First-principles data

- tetragonal AgIn2AsTe2 (I-4m2, no. 119): GGA-PBEsol formation enthalpy -0.20 eV atom⁻¹
- cubic TiCrNiAl (F-43m, no. 216), +1.2% axial strain in the [001] direction: LAK net magnetic moment μ 1.25 Bohr magnetons per atom
- tetragonal Cu2ZnPbSe4 (I-4, no. 82), pressurized to 2 GPa: r²SCAN DOS near EF (about ±0.2 eV) 0.235 states/eV per atom
- trigonal Ti4Ga2CN (P-3m1, no. 164): r²SCAN calculated electronic band gap 0.00 eV
- cubic Mn3Rh (Pm-3m, no. 221), (001)-plane biaxial strain: +2.25%, cell clamped out of plane: HSE (remark: doubtful: the cells may be in different spin or electronic states, so their differences needn't come from the stated change; without LO-TO splitting) highest Γ-point phonon frequency 379 1/cm
- monoclinic AgGaSe2O8 (C2/m, no. 12): HSE density 4.532 g cm⁻³, mean nearest-neighbour distance 1.719 angstrom, lattice parameter a 8.294 angstrom, unit-cell parameter b 5.396 angstrom, lattice parameter c 7.591 angstrom, cell angle beta (conventional cell) 88.96 deg
- Al2At3 (I41/amd), on the lattice of Tl2At3: HSE calculated electronic band gap 0.00 eV
- tetragonal Cu2InAlTe4 (I-42m, no. 121): GGA-PBEsol lowest optical-branch frequency at the BZ center (negative for an imaginary mode) 48.38 1/cm, average lattice thermal conductivity at 300 K 9.367 W/mK, lattice thermal conductivity perpendicular to the c axis at 300 K 9.846 W/mK, lattice thermal conductivity parallel to c (300 K) 8.408 W/mK, mean κ_lat of the monoisotopic crystal at T = 300 K 9.531 W/mK
- Zr2S3Te (P3m1): r2SCAN+rVV10 (remark: without LO-TO splitting) highest Γ-point phonon frequency 331 1/cm
- Sr2As2O2TeSe2 (C2/m): r²SCAN density 4.959 g cm⁻³, mean nearest-neighbour distance 2.269 angstrom, lattice parameter a 13.23 angstrom, unit-cell parameter b 3.972 angstrom, lattice parameter c 9.768 angstrom, cell angle beta (conventional cell) 123.0 deg
- hexagonal Ca3Al4Sn2 (P-62m, no. 189): GGA-PBEsol formation enthalpy -0.43 eV atom⁻¹
- rhombohedral Ca2AuB (R3m, no. 160): HISS+SOC DOS near EF (about ±0.2 eV) 0.470 states/eV per atom, mean carrier speed at the Fermi energy 5.450 10⁵ m/s
- trigonal TiV2CN2 (P-3m1, no. 164), using the TiNb2CN2 cell parameters: r2SCAN+SOC calculated electronic band gap 0.00 eV
- tetragonal Ag5Y (P4/mmm, no. 123): GGA-PBEsol calculated electronic band gap 0.00 eV
- tetragonal CuHg2GaSe4 (I-4, no. 82): PET-OMat-S (machine-learned potential) formation enthalpy -0.33 eV atom⁻¹
- tetragonal MgLaNO (P4/mmm, no. 123): PET-OMAD-S (machine-learned potential) lowest optical-branch frequency at the BZ center (negative for an imaginary mode) -226.2 1/cm
- ScAuSe2 (P-3m1): HSE density 7.687 g cm⁻³, mean nearest-neighbour distance 2.758 angstrom, lattice parameter a 3.934 angstrom, lattice parameter c 6.447 angstrom, average Au-site bond length (6 nearest neighbors) 2.841 angstrom
- trigonal In6P2AsSb3 (P3m1, no. 156): HISS+SOC (remark: doubtful: so small a gap may close between the k-points) calculated electronic band gap 0.02 eV
- rhombohedral GaAl2BP4 (R3m, no. 160), +2.4% (0001) biaxial strain: PET-OMat-S (machine-learned potential) mean atomic volume 19.2 A^3/atom
- trigonal Al4Se3SCl4 (P3m1, no. 156): rVV10 C33 33.99 GPa, C44 5.44 GPa, highest Gamma-point phonon wavenumber of the calculated cell 543.1 1/cm, mixing enthalpy with respect to P3m1 AlSCl and P3m1 AlSeCl 2.222 meV/atom, Poisson's ratio (Hill) 0.281
- trigonal Al2AsSb (P3m1, no. 156): PET-OMAD-S (machine-learned potential) C44 25.79 GPa, Poisson's ratio (Hill) 0.280, HV (empirical estimate) 4.438 GPa, longitudinal sound velocity vl (polycrystalline) 4.895 km/s, polycrystalline shear wave velocity 2.705 km/s, elastic Debye temperature θD 303.3 K
- rhombohedral In2Al2P3Sb (R3m, no. 160): r²SCAN lowest optical-branch frequency at the BZ center (negative for an imaginary mode) 44.80 1/cm
- tetragonal MnAu2 (I4/mmm, no. 139): TPSS DOS near EF (about ±0.2 eV) 0.326 states/eV per atom, mean carrier speed at the Fermi energy 8.068 10⁵ m/s, spin polarization around the Fermi energy -6.45 %, maximum local spin moment 3.937 Bohr magnetons [expt.: ordered moment = 3.04 μB (tetragonal, for Mn, 290 K)]
- NiAgCu3 (Imm2), +1.5% biaxial strain in the (001) plane: AM05 DOS near EF (about ±0.2 eV) 0.437 states/eV per atom